Formula & Space group & Case & Functional & Result \\
\hline
orthorhombic BaLaAgS$_3$ & Cmcm, orthorhombic & uniaxial strain ∥ [001]: -3% & r²SCAN & frequency of the lowest Γ-point optical mode (negative values denote imaginary frequencies) 49.57 1/cm \\
monoclinic SrCa$_5$O$_6$ & C2/m, monoclinic & - & PET-OMat-S (machine-learned potential) & frequency of the lowest Γ-point optical mode (negative values denote imaginary frequencies) 143.4 1/cm; direction-averaged lattice contribution to the thermal conductivity at 300 K 6.407 W/mK; isotropic average of the lattice thermal conductivity tensor at 300 K in the absence of isotopic disorder 6.453 W/mK \\